According to r2SCAN, the F_{O}–Va_{In} complex in bixbyite indium sesquioxide (charge -2, on the In site with 6 O at 2.18 Å) has an atoms-in-molecules (AIM) charge of one indium atom 3.3 Å from the defect's center of 1.93 e, an average net Bader charge of 2 oxygen atoms at a distance of 3.5 Å from the defect centre of -1.29 e, an atoms-in-molecules (AIM) charge of one oxygen atom 3.6 Å from the defect's center of -1.25 e, an atoms-in-molecules (AIM) charge of one indium atom 3.7 Å from the defect's center of 1.93 e, an atoms-in-molecules (AIM) charge of one indium atom 4.2 Å from the defect's center of 1.93 e and an atoms-in-molecules (AIM) charge of one indium atom 4.3 Å from the defect's center of 1.93 e.